| crystal | space group | case | functional | remark | result | measured |
|---|---|---|---|---|---|---|
| wurtzite AlN | P63mc | - | RPBE | - | theoretical energy gap 4.00 eV | band gap 6.2 eV (wurtzite, 298 K) |
| YScN2 | I41/amd | - | PET-OMat-S+D3(BJ) (machine-learned potential) | - | volume 12.9 A^3/atom | - |
| rhombohedral ordered GaP0.2As0.8 | R3m | (0001) plane strained biaxially by -1% | DFT (PBE) | - | volume 22.8 A^3/atom | - |
| rhombohedral Fe2CoNi2 | R-3m | +1.5% (0001) biaxial strain, out-of-plane dimension fixed | MEAM (force field) | - | ΔE vs. the undeformed cell 6.794 meV per atom; average in-plane stress (tensile positive) 6.134 GPa | - |
| monoclinic TaWVP3 | Cm | - | r2SCAN meta-GGA | - | density of states N(E) averaged over approximately E_F ± 0.2 eV 0.416 states/eV per atom | - |
| hexagonal ordered W0.5Mo0.5Te2 | P-6m2 | - | PBE+D3(BJ) | doubtful | low-frequency dielectric constant 18.6 | - |
| MgZn4CdS6 | C2 | - | PBE0@PBE | - | theoretical lowest direct band-gap energy E_dir 3.955 eV | - |
| trigonal LiInTe2 | P3m1 | (0001) plane strained biaxially by +2.25% | PET-MAD-S 1.6 (machine-learned potential) | - | ΔE vs. the undeformed cell 6.042 meV per atom; average in-plane stress (tensile positive) 1.278 GPa | - |
| SrCu2O2 | I41/amd | - | MACE-MPA-0 (machine-learned potential) | - | volume 15.1 A^3/atom | - |
| Si3C2Ge | P3m1 | at 0.5 GPa | rev-vdW-DF2 | - | relative volume variation -0.744 % | - |
| In2NiF4 | I4/mmm | - | r2SCAN meta-GGA | not the ground state | directionally averaged hole effective mass (harmonic mean) 1.321 m_0; largest local spin magnetic moment μ_spin 1.718 Bohr magnetons | - |
| tetragonal Ga2NAs | P-4m2 | +2.25% [100]/[001] shear strain | DFT (PBEsol) | without LO-TO splitting | highest optical phonon frequency at Γ 454 cm⁻¹ | - |
| hexagonal CuPt | P-6m2 | - | DFT (PBEsol) | - | basal-plane ρλ 6.802 10⁻¹⁶ Ω m²; (ρλ)_c 12.66 10⁻¹⁶ Ω m² | - |
| periclase (MgO) | - | under uniaxial strain of +3% in the [111] direction, other dimensions fixed | DFT (PBE) | - | conduction-band effective mass 0.33 m_0 | - |
| tetragonal Cs6FeZnCl10 | I-42m | - | DFT (PBEsol) | - | formation energy -1.71 eV atom⁻¹ | - |
| hexagonal TiO2 | P6222 | - | DFT (PBEsol) | - | cell length a 5.713 angstrom; unit-cell parameter c 6.275 angstrom; mass per unit volume 2.243 g/cc; mean nearest-neighbour distance 1.808 angstrom | TiO2 (rutile, P42/mnm): density 4.26 g/cm³ (specific gravity) |